single Mn atom adsorbed at an A-type, square-microfaceted step of Mg(0001)
functional: transition-state theory on RPBE with r2SCAN+rVV10's prefactor
remark: the same calculation in r2SCAN+rVV10 missed its lab check on barriers; the adatom is metastable, as it's lower once it enters or rearranges the surface
rate per path of descending the step by a hop (25 °C): 5.3e+08 s⁻¹
rate per path of descending the step by a hop (100 °C): 2.8e+09 s⁻¹
rate per path of descending the step by a hop (250 °C): 1.8e+10 s⁻¹
rate per path of descending the step by a hop (400 °C): 5.1e+10 s⁻¹

Ru/Pd(111) (single adatom, B step, triangular microfacet)
functional: transition-state theory on r2SCAN+rVV10 with PBEsol's prefactor
remark: this method missed its lab check on barriers; the adatom is metastable, as it's lower once it enters or rearranges the surface; the slab's magnetism may be an artefact
rate per path of descending the step by a hop (25 °C): 33 s⁻¹
rate per path of descending the step by a hop (100 °C): 5000 s⁻¹
rate per path of descending the step by a hop (250 °C): 1.5e+06 s⁻¹
rate per path of descending the step by a hop (400 °C): 3.6e+07 s⁻¹

Au/Hf(0001) (single adatom, B step, triangular microfacet)
functional: transition-state theory on RPBE with PBEsol's prefactor
remark: the same calculation in r2SCAN+rVV10 missed its lab check on barriers; the program warned about an electronic state
rate per path of descending the step by a hop (25 °C): 1100 s⁻¹
rate per path of descending the step by a hop (100 °C): 78000 s⁻¹
rate per path of descending the step by a hop (250 °C): 9.9e+06 s⁻¹
rate per path of descending the step by a hop (400 °C): 1.4e+08 s⁻¹

single Pt atom adsorbed at an A-type, square-microfaceted step of Os(0001)
functional: transition-state theory on r2SCAN+rVV10
remark: this method missed its lab check on barriers
rate per path of descending the step by a hop (25 °C): 91000 s⁻¹
rate per path of descending the step by a hop (100 °C): 2.6e+06 s⁻¹
rate per path of descending the step by a hop (250 °C): 1.2e+08 s⁻¹
rate per path of descending the step by a hop (400 °C): 1e+09 s⁻¹

Sb/Cu(111) (single adatom, B step, triangular microfacet)
functional: transition-state theory on PBEsol with r2SCAN+rVV10's prefactor
remark: the same calculation in r2SCAN+rVV10 missed its lab check on barriers
rate per path of descending the step by a hop (25 °C): 1.4 s⁻¹
rate per path of descending the step by a hop (100 °C): 350 s⁻¹
rate per path of descending the step by a hop (250 °C): 190000 s⁻¹
rate per path of descending the step by a hop (400 °C): 6.3e+06 s⁻¹

one adsorbed Al atom at an A-type step (square microfacet) of Al(111) with an alternating Al–Ag step edge
functional: transition-state theory on PBEsol with r2SCAN+rVV10's prefactor
remark: the same calculation in r2SCAN+rVV10 missed its lab check on barriers; the adatom is metastable, as it's lower once it enters or rearranges the surface; the added element's arrangement is assumed
rate per path of descending the step by a hop (25 °C): 6.1e+07 s⁻¹
rate per path of descending the step by a hop (100 °C): 5e+08 s⁻¹
rate per path of descending the step by a hop (250 °C): 5.6e+09 s⁻¹
rate per path of descending the step by a hop (400 °C): 2.1e+10 s⁻¹

Ag/Au(111) (single adatom, B step, triangular microfacet)
functional: transition-state theory on RPBE with r2SCAN+rVV10's prefactor
remark: the same calculation in r2SCAN+rVV10 missed its lab check on barriers
rate per path of descending the step by a hop (25 °C): 2.3e+08 s⁻¹
rate per path of descending the step by a hop (100 °C): 1.4e+09 s⁻¹
rate per path of descending the step by a hop (250 °C): 1e+10 s⁻¹
rate per path of descending the step by a hop (400 °C): 3.2e+10 s⁻¹